At the r2SCAN+D3(BJ) level, ZrTi2Se6 (P-3m1) (under uniaxial strain of -3.6% in the [1-100] direction) (remark: without LO-TO splitting) shows a maximum zone-center phonon frequency (no LO-TO splitting) of 310 cm-1.